Simulation summary

Within HISS, the (11-20) surface of RhCu2Al3 (P-3m1) (8.4 Å film) is found to have a theoretical energy gap of 0.00 eV.

Within HSEsol, the (11-20) surface plane of AlAs5B2Ga2 (R3m) (3.7 Å thick film) (remark: doubtful: it includes the strain energy of another functional's geometry) is found to have a surface energy σ of 0.52 J m⁻².

Within r2SCAN meta-GGA, the (110) surface plane of AgLa5Zn4 (P4/mmm) (7.9 Å thick film) is found to have a theoretical energy gap of 0.00 eV.

Cd on the Hf site (Cd_Hf) in B1 hafnium mononitride (with 6.25% cadmium) was studied in DFT (PBEsol), where its DOS within ~0.4 eV of EF equals 0.284 states/eV per atom.

Sr on the Ba site (Sr_Ba) (9-fold site) in barium digermanide (BaGe2) (Pnma) (sublattice concentration 1/16) was studied in HSE06 hybrid DFT (remark: doubtful: it includes the strain energy of another functional's geometry), where its substitution energy equals 0.20 eV.

The (110) surface of Rb2NaRhF6 (Fm-3m) (12.0 Å film) was studied in HSE06 hybrid DFT, where its theoretical energy gap equals 3.99 eV.

Within vdW-DF2, Nb on the Cu site (Nb_Cu) in spinel Cu2GeO4 (I41/amd) (sublattice concentration 1/8) (remark: doubtful) is found to have a net spin magnetic moment per cell of 0.409 Bohr magnetons and a maximum local spin moment of 0.531 Bohr magnetons.

CdCl2-type nickel dioxide was studied in HSE06+D3, where its CBM effective mass equals 0.88 m0.

Within DD-r2SCANH, Se substituting for I in Cs2LiCrI6 (P-3m1) (1 in 18) (remark: doubtful: the run may have ended in a false, metastable or unconverged electronic or spin state) is found to have a theoretical maximum bandgap in the neighbourhood of the Fermi energy of 2.245 eV, a theoretical HOMO-LUMO gap of 2.245 eV and a net spin magnetic moment per cell of 10 Bohr magnetons.

Within AM05, CdO8SnZn5 (Immm) is found to have a V/N of 11.2 Å³/atom.

Within r2SCAN meta-GGA, a neutral vacant As site (Va_As) (site 2 of 4) in Al2As7Ga6Sb (Pmm2) (supercell size: 32 atoms) (remark: doubtful: the moment doesn't fit the electron count, so bands are partly filled on this k-mesh) is found to have a net spin magnetic moment per cell of 0.778 Bohr magnetons and a maximum local spin moment of 0.110 Bohr magnetons.

The (010) surface plane of CaCuIn2 (Cmcm) (16.0 Å thick film) was studied in DFT-LDA, where its surface energy σ equals 0.90 J m⁻².

Within rMGGAC, purple plague (AuAl2) (Fm-3m) is found to have a DOS within ~0.4 eV of EF of 0.287 states/eV per atom.

C3CoP3Sr3 (P63/m) was studied in SevenNet-l3i5 (machine-learned potential), where its enthalpy of formation equals -0.26 eV/atom.

Within mBEEF, Ge on the C site (Ge_C) in B6C (R-3m) (sublattice concentration 1/8) is found to have a DOS within ~0.4 eV of EF of 0.111 states/eV per atom.

The (001) surface plane of PoRa (Fm-3m) (14.6 Å thick film) was studied in HSE06 hybrid DFT, where its ionisation energy equals 4.56 eV.

Al4FeMn8V3 (Pm-3m) was studied in vdW-DF-cx (remark: doubtful), where its magnetic moment per atom equals 0.56 Bohr magnetons per atom.

Within HSE06 hybrid DFT, InAl3P2Sb2 (Cmm2) is found to have a theoretical maximum bandgap in the neighbourhood of the Fermi energy of 1.143 eV and a theoretical HOMO-LUMO gap of 1.143 eV.

CaRu4Sn6 (I-42m) was studied in PET-OMAD-S (machine-learned potential), where its wavenumber of the lowest-lying optical phonon at the Brillouin zone centre (negative if imaginary) equals 74.55 cm^-1.

CN2Zr4 (Imma) was studied in MS1, where its DOS within ~0.4 eV of EF equals 0.315 states/eV per atom.

AlBP2 (Pmn21) was studied in HSE06 hybrid DFT, where its enthalpy of formation equals -0.36 eV/atom.

Neutral In on the Pd site (In_Pd) (site 2 of 5) in InPd14Sb (P4/mmm) (vs. pure elements, 32 atoms/cell) was studied in r2SCAN meta-GGA, where its ΔEf equals -1.77 eV.

The neutral Zn self-interstitial (Zn_i) in SSe2Te3Zn6 (P3m1) (vs. pure elements, 36 atoms/cell) was studied in MACE-MPA-0 (machine-learned potential), where its ΔEf equals 1.66 eV.

Within r2SCAN meta-GGA, the (010) surface plane of Ge3O4 (Pbam) (20.9 Å thick film) is found to have an ionisation energy of 5.84 eV.